At the r2SCAN meta-GGA level, tetragonal Sm₂DyAu₃Sb₄ (samarium dysprosium gold antimonide) (I4̄2d) shows an enthalpy of formation of -1.0 eV/atom. According to r2SCAN meta-GGA, monoclinic Rb₁₃K₄CuC₁₈O₁₈N₁₈ (C2) has a mass density of 3.05 g cm⁻³ and an energy above the convex hull of competing phases of 20 meV/atom. According to r2SCAN meta-GGA, orthorhombic Pt-In-Ga compound Pt₂InGa (Pmmn) has an average volume per atom of 18 Å^3/atom. According to r2SCAN meta-GGA, trigonal Ta₃Au₂C (tantalum gold carbide) (P3m1) has an average volume per atom of 16 Å^3/atom. According to r²SCAN+rVV10, the (101̄4) surface plane of rhombohedral CoAlTe₃ (cobalt aluminum telluride) (R3m) (no spin) (remark: may be polar) has a surface energy σ of 0.5 J/m². At the r2SCAN meta-GGA level, MnIr4 (I4/m) shows a max. atomic moment of 3.54 μB, a magnetic polarization J of 0.00 T, a modulus of the electron spin polarization P(EF) of 0.00 % and an energy gain of the FM state over the most stable alternative spin configuration of -109 meV per magnetic atom. According to r2SCAN meta-GGA, the rhombohedral HfTi₃C₃N(011̄8) surface (R3m) (remark: on the second side of (01−18), with the saddle 0.23 eV below the gas) has a dissociative adsorption barrier of gas-phase NH₃ (r2SCAN) of 0.00 eV. At the HSE06+D3 level, monoclinic HgZn₂(SeH)Se₂Cl (P2₁/m) shows an enthalpy of formation of -0.6 eV/atom. At the r²SCAN+rVV10 level, alpha-PbO2-type germanium dioxide shows a rigidity modulus of 150 GPa and a Young's modulus of elasticity of 380 GPa. When GeO2 (amorphous, vitreous) is measured, the shear modulus is 18.9 GPa (77 K) and the Young's modulus is 45 GPa (77 K). According to r2SCAN meta-GGA, zinc-blende beryllium sulfide has a magnetization M of 0.0 μB/atom. At the HSE06 hybrid DFT level, monoclinic Bi₁₆MoSb₁₅Te₄₈ (Cm) shows a theoretical energy gap of 0.6 eV. According to rev-vdW-DF2, orthorhombic MgSiSeS₂ (Cmc2₁) has a theoretical ΔE (lowest direct gap − fundamental gap, free-standing 1L) of 0.01 eV, a depth of the highest occupied state below the vacuum level in an isolated layer of 6.47 eV, a vacuum level difference across the freestanding monolayer of 0.00 eV, a theoretical bulk-to-monolayer band-gap widening of 0.13 eV and a 2D magnetization M2D of a freestanding layer of 0 μB per nm². At the r²SCAN+rVV10 level, the (001) surface plane of orthorhombic LiBa₃BiTe₂ (lithium barium bismuth telluride) (Cmce) shows a surface energy σ of 0.4 J/m². According to r2SCAN meta-GGA, cubic CaIn₂O₄ (calcium indate) (Fd3̄m) has a mass density of 5.55 g cm⁻³, an energy above the convex hull of competing phases of 15 meV/atom and a cohesive energy (E_coh) of 4.84 eV/atom. At the r²SCAN+rVV10 level, the (112̄6) surface plane of hexagonal RaNbO₃ (radium niobium oxide) (P6₃/mmc) shows a surface energy σ of 1.5 J/m². At the r2SCAN meta-GGA level, the (110) surface plane of cubic BiRuS (bismuth ruthenium sulfide) (P2₁3) shows a surface energy σ of 0.6 J/m².